| Compound | Space group | Case | Theory | Remark | Result |
|---|---|---|---|---|---|
| Sc_Ti defect at a head-to-tail 90° (101) domain wall in tetragonal PbTiO3 | - | charge: -1, defect position (nonpolar parent cell): (0.5, 0.5, 0.5), domain-wall area per defect: 89 Å² | r2SCAN on r2SCAN+rVV10 geometries | not checked against measurements; the periodic cell distorts the wall's potential step; uncorrected for its images' field, which can attract the wall; a lower bound | overall migration barrier of the domain wall past the defect in the easier direction 0.183 eV; overall barrier to wall passage through the defect, higher-barrier direction 0.183 eV |
| alpha-quartz silicon(IV) oxide | P3_221 | carbon substituting for silicon adjacent to a hydrogen interstitial defect, charge -1, atom: C with 1 H at 1.09 Å and 3 O at 1.40 to 1.41 Å, part of the defect | PBEsol ΔSCF on r2SCAN geometries | such values missed their lab check | C 1s XPS chemical shift vs. C on the Si site (q = 0) -3.81 eV |
| bare (111) face of platinum | - | reaction H2 → H* + H*, 10 Pa gas pressure, 1.07 nm² cell | transition-state theory on r2SCAN+rVV10 | this method missed its lab check on barriers; assumes that the H is carried off; its electronic state is in doubt; no saddle was found | common logarithm of the net per-site reaction rate in s⁻¹ at 150 °C, competition from other reactions ignored 5.3; common logarithm of the net per-site reaction rate in s⁻¹ at 250 °C, competition from other reactions ignored 5.2; common logarithm of the net per-site reaction rate in s⁻¹ at 350 °C, competition from other reactions ignored 5.2; common logarithm of the net per-site reaction rate in s⁻¹ at 450 °C, competition from other reactions ignored 5.1 |
| RuAl | Pm-3m | free-standing 1.9 nm thick (110) film, 9 atomic layers, with 7.9 N atoms/nm² adsorbed in an ordered layer on the top face | DFT-r2SCAN | - | relaxed d_1,2 (top layer = 1) 2.159 Å; relaxed d_2,3 (top layer = 1) 2.099 Å; relaxed d_3,4 (top layer = 1) 2.115 Å |
| amorphous Ga-Zn oxide (Ga:Zn = 1:2) | - | Ga atom (bonded to 4 O; 3.90 Å from the defect) at interstitial H (charge -1; as H on metal; nearest metals Zn at 1.6 Å, Zn at 1.8 Å, Zn at 2.8 Å, Zn at 3.2 Å and Ga at 3.3 Å) | DFT-r2SCAN | such values missed their lab check; a learned potential made the glass; usually not the lowest form at this charge; includes a lasting rearrangement of the glass; the sign means little, as η is near 1 | C_Q (e²qQ/h) of ⁷¹Ga -15.2 MHz; η (EFG) 1 |
| 3C-SiC | F-43m | Li on C's site | DD-RSH-CAM | a further charge may be stable; a charge may not be stable | q_min (lowest stable charge state) -1 e |
| gaseous tetraisopropoxozirconium (Zr(OiPr)4) | - | O atom (bonded to C and Zr; one of 4 alike), in the isolated-molecule limit | r2SCAN+rVV10 | - | r(O-C) 1.40 Å; r(O-Zr) 1.94 Å |
| gas-phase reaction MgCl(NMe2) → MgCl + NMe2 | - | - | a collision-limit estimate on ωB97M(2)//PBE0-D3(BJ) | not checked against measurements | upper-bound log10 k(p→∞) at 200 °C, with k in s⁻¹ -11.5; upper-bound log10 k(p→∞) at 300 °C, with k in s⁻¹ -6.3; upper-bound log10 k(p→∞) at 400 °C, with k in s⁻¹ -2.7 |
| hydroxylated monoclinic HfO2(-111), with 2.3 terminal OH and 2.3 bridging OH per nm² | - | Cl atom (in Cl4Mo; bonded to Mo, and to Hf of the surface; Cl-Mo 2.61 Å, Cl-surface Hf 2.57 Å) of the adsorbed product of the step O-H* + MoCl5 → O-MoCl4* + HCl, coverage 0.76 per nm² | PBEsol ΔSCF on r2SCAN+rVV10 geometries | its lab check passed, but had no case like this; the product may have lower forms | Cl 2p3/2 BE (vs. E_vac of the adsorbate-free surface, one-point calibration to experiment) 203.42 eV |
| GeH2(OH)⁺ → OH⁺ + GeH2 (gas phase) | - | - | ωB97M-V//ωB97X-D3(BJ) | not checked against measurements | ΔE_diss(0 K) 8.57 eV |
| Ru(0001)-p(2×2)-O (θ = 1/4, hcp sites) | - | W atom (in Cl3OW; bonded to O and 3 Cl, and to O and Ru of the surface) of reacted WOCl4 (split into Cl3OW (on O and Ru) and Cl (on Ru)), coverage = 0.99/nm2 | RPBE ΔSCF on r2SCAN+rVV10 geometries | not checked against measurements; other products may be lower; less sure for a transition metal in a compound | W 4f7/2 core-level shift relative to W bonded to O and 4 Cl in gas-phase WOCl4, with the work function of the adsorbate-free surface added -4.69 eV |
| rock salt AlN with Zn on 16.7% of the cation sites and Ta on 8.33% of the cation sites | - | stress-free, one quasi-random Al36Zn8Ta4N48 cell | DFT (LDA) | the same calculation in HSE06 missed its lab check | computed electronic band gap (counting any defect levels) 0.7 eV |
| [NiF2(OH)(H2O)3]- (solvent: water) | - | distorted octahedral, triplet | B3LYP-D4/C-PCM with no outer waters | - | bond distance between Ni and F 1.996 Å; Ni–O_OH distance 2.025 Å; shortest Ni–O(water) distance 2.168 Å; length of the longest nickel–water bond 2.242 Å |
| the gas-phase dissociative ionization e⁻ + W(CO)5(NH3) → W(CO)5⁺ + NH3 + 2 e⁻ | - | - | ωB97M-V//ωB97X-D3(BJ) | not checked against measurements; far from the other functionals | thermochemical onset at 0 K 9.29 eV |
| gaseous Ti(OMe)4(OMe2) | - | - | PBE0-D3(BJ) | - | electric dipole moment 1.30 D; ε_HOMO -7.25 eV; computed HOMO-LUMO separation 6.65 eV; zero-point correction 653.7 kJ/mol; standard molar entropy S°_m(298 K) 614 J/(mol K); harmonic frequency of the strongest IR band 1150 1/cm |
| decomposition of adsorbed CH2C to adsorbed CH2 and adsorbed atomic carbon on the W(110) surface | - | - | rev-vdW-DF2 | not checked against measurements | energy change of the surface reaction, each species adsorbed on its own -0.32 eV |
| clean strained Si(001)-(2×1), ε_∥ = +3.0% | - | reaction In (adatom) + Si (top layer) → In (top layer) + Si (adatom) (incorporation of an adatom), A = 2.51 nm² per surface cell | rev-vdW-DF2//r2SCAN+rVV10 | not checked against measurements; a bare dimer is flat rather than buckled in some state; its electronic state is in doubt; on this stretched face a flat dimer may be lower | incorporation energy E_inc, negative for favourable incorporation 0.63 eV |
| amorphous indium gallium zinc oxide with an atomic ratio of In:Ga:Zn = 1:3:6 | - | Zn atom (bonded to 3 O and 1 H; to 4 O without the defect; 1.74 Å from the defect) at an O vacancy holding one H (charge +1; as H on metal; the missing O was bonded to 1 Ga and 3 Zn; nearest metals Zn at 1.8 Å, Zn at 1.9 Å, Zn at 2.3 Å, Ga at 2.8 Å and Zn at 3.3 Å) | DFT-r2SCAN | not checked against measurements; a learned potential made the glass; without the cell's charged background, about 0.2 eV higher per unit of positive charge; with the core hole its sign may differ | initial-state Zn 1s core-level shift (CLS) from the mean Zn binding energy in the defect-free film 0.34 eV; Zn 1s binding energy shift in the initial-state approximation, relative to the same atom without the defect 0.45 eV |
| CH3N(C)CH2C on Ni(111) | - | - | r2SCAN+rVV10//rev-vdW-DF2 | the same calculation in rev-vdW-DF2 missed its lab check | formation energy referenced to gas-phase CH4, NH3 and H2 5.00 eV |
| reaction NbCp(CO)4* + H* → Nb(CO)4* + CpH* on Si-terminated NbSi2(10-12) | - | - | harmonic transition-state theory on rev-vdW-DF2 | this method missed its lab check on barriers; the surface itself rearranges; the saddle is only one stage's, and another may be higher; the barrier may be far too high, as the path may not begin at the reactant's lowest pose; DFT didn't follow the whole path | log10 k_b (s⁻¹ per site, unit coverages) at 300 °C -7.3 |
| amorphous indium gallium zinc oxide with an atomic ratio of In:Ga:Zn = 10:1:1 | - | In atom (with a share of the trapped electrons; neighbours O at 2.06, 2.15, 2.30 and 2.40 Å; H at 1.75 Å; nearest metal Ga at 3.24 Å; 1.75 Å from the defect) at an O vacancy holding one H (charge -1; as H on metal; the missing O was bonded to 3 In; nearest metals Ga at 1.6 Å, In at 2.1 Å, In at 2.1 Å, In at 2.2 Å and In at 3.9 Å) | HSE06 on r2SCAN geometries | such values missed their lab check, which had only other elements; a learned potential made the glass; it may ionize in a larger cell; metals trap two of the electrons, and in HSE06 such forms are almost never as stable as charge +1 | quadrupole coupling constant C_Q of ¹¹⁵In -503 MHz; η (EFG) 0.29 |
| the aqueous cleavage of the In-As bond of In(OH)2(H2O)-AsH2 (a cluster model of InAs) by acetic acid | - | 3 further explicit waters, etchant at 1 mol/L, a path on which the metal first binds the new group | PBE0-D3(BJ)/SMD//B3LYP-D4 | this method missed its lab check; the change with temperature is unreliable; the metal has fewer neighbors than in many solids, so may react far more easily than its film; the metal may hold too few waters; ωB97M-V's barriers on metals are below measured ones | log10 of the reaction rate per bond in 1/s from the Eyring equation at 80 °C with 1 M etchant 0.0 |
| free-standing 2H-WS2 monolayer with Mg at the W site | - | - | rev-vdW-DF2 | not checked against measurements | formation energy of the neutral defect relative to bulk hcp Mg and bulk bcc W 3.24 eV |
| GaN(10-10), with one NH2 on each top Ga and one H on each top N | - | N atom (in C6H6N; bonded to H and C, and to Ga of the surface; accepting an H bond from N, donating an H bond to N) of the adsorbed product of the step NH2* + aniline → NHPh* + NH3, coverage 1.01 per nm² | r2SCAN ΔSCF on r2SCAN+rVV10 geometries | not checked against measurements; the product may have lower forms | N 1s XPS chemical shift vs. N bonded to 2 H and C in gas-phase aniline (C6H5NH2) -3.29 eV; initial-state part of the N 1s shift (relative to N bonded to 2 H and C in gaseous aniline) -1.00 eV; final-state (screening) part of the N 1s shift (relative to N bonded to 2 H and C in gaseous aniline) -2.29 eV |
| SiH3F adsorbate on the silicon-terminated (111) face of TiSi2 in the C54 structure | - | - | optB88-vdW//rev-vdW-DF2 | the same calculation in rev-vdW-DF2 missed its lab check on binding energies; some starts fell apart, so it may be short-lived | harmonic Gibbs free energy of adsorption at 10 Pa and 200 °C 0.74 eV; harmonic Gibbs free energy of adsorption at 10 Pa and 300 °C 0.97 eV; harmonic Gibbs free energy of adsorption at 10 Pa and 400 °C 1.20 eV |
| rhombohedral LaAlO3 | R-3c | Sn on Al's site | DFT-r2SCAN | - | net atomic charge of Sn from Bader analysis, defect charge state +1 2.62 e |
| cubic (zinc-blende) ZnS(110) with H2S adsorbed two-thirds molecularly and one-third dissociatively as SH and H, at one molecule per surface Zn site | - | band of the S-H stretch of SH2 bonded to Zn (the 5th highest in wavenumber of 6 such; one mode per cell), in-plane cell area of 1.2 nm² | rev-vdW-DF2 | not checked against measurements | IR intensity per cell with the field normal to the surface 35 km/mol |
| an extra Sn atom in amorphous sp²-bonded BN | - | charge +2, mean over cells' lowest sites | DFT-r2SCAN | this method missed its lab check; the glass is a bond-switching model | d_min(Sn–X), X = any neighbouring atom 2.09 Å |
| aqueous cleavage of the Si-N bond of Si(OH)2-NH in the ring Si(OH)2NH(SiH2NH)3 (a cluster model of silicon nitride) by water | - | associative reaction in pure water with 3 more waters included explicitly | LC-ωPBE-D3(BJ)/SMD//B3LYP-D4 | this method missed its lab check; the change with temperature is unreliable; a lower path may exist; ωB97M-V's Si-N barriers are far below those from measured etch rates | log₁₀(k_TST/s⁻¹) per bond (pure H₂O, 80 °C) -1.1; log₁₀(k_TST/s⁻¹) per bond (pure H₂O, 160 °C) -0.6 |
| dissociation of adsorbed CH2N into adsorbed HCN and H on Ni/Si-terminated NiSi(010) (b < a < c setting) | - | - | RPBE//rev-vdW-DF2 | - | barrier height from the adsorbed reactant to the transition state 1.01 eV |
| Zn-doped Σ5 (001) twist grain boundary in fcc Cu | - | solute on the most highly compressed Cu site, 0.64 nm² of boundary per solute atom | DFT-r2SCAN | this method missed its lab check | solute binding energy relative to a substitutional site in bulk Cu, negative if bound 0.02 eV |
| amorphous indium gallium zinc oxide with an atomic ratio of In:Ga:Zn = 1:1:4 | - | Ga atom (bonded to 4 O at 1.81 to 1.87 Å) (the higher in coupling of 2 such), defect-free quenched configuration #3 | LAK on r2SCAN geometries | such values missed their lab check; a learned potential made the glass | C_Q (e²qQ/h) of ⁷¹Ga -9.9 MHz |